Simulation summary

When W in Pm-3n (A15 structure, in tension along [110], other stresses relaxed) is calculated with r²SCAN, the separation of the neighboring tungsten atoms pulled apart most under tensile loading to 0% strain is 2.823 Å, the separation of the neighboring tungsten atoms pulled apart most under tensile loading to 1% strain is 2.849 Å, the separation of the neighboring tungsten atoms pulled apart most under tensile loading to 2.5% strain is 2.887 Å, the separation of the neighboring tungsten atoms pulled apart most under tensile loading to 5% strain is 2.951 Å, the separation of the neighboring tungsten atoms pulled apart most under tensile loading to 7.5% strain is 3.013 Å and the separation of the neighboring tungsten atoms pulled apart most under tensile loading to 10% strain is 3.073 Å.